Calculated properties

crystal; symmetry; method; mean Pt-site bond distance (CN = 12) [Å]
CoPt2Cu; P2/m; GGA-PBEsol; 2.658
PtFe; C2/m; GGA-PBEsol; 2.685